First-principles data

Within r²SCAN, Cs4BaSb2 (space group R3m) is found to have a net magnetic moment μ of 0.00 μB/atom.
Within r²SCAN+rVV10, hexagonal NaSnSb (space group P6_3mc, #186) is found to have a net magnetic moment μ of 0.00 μB/atom.
Within r²SCAN+rVV10, TlVOF4 (space group C2) is found to have a net magnetic moment μ of 0.00 μB/atom.
Within HSE06, TlYGe2O7 (space group C2) is found to have a net magnetic moment μ of 0.00 μB/atom.
Within r²SCAN, tetragonal BaHg2CdZn (space group P4/nmm, #129) is found to have a net magnetic moment μ of 0.00 μB/atom.
ZrRhSb (space group F-43m) was studied in r²SCAN, where its net magnetic moment μ equals 0.00 μB/atom.
Within r²SCAN+rVV10, HfSeI2 (space group Pnma) is found to have a net magnetic moment μ of 0.00 μB/atom.
RbNaAs2 (space group C2221) was studied in r²SCAN+rVV10, where its net magnetic moment μ equals 0.00 μB/atom.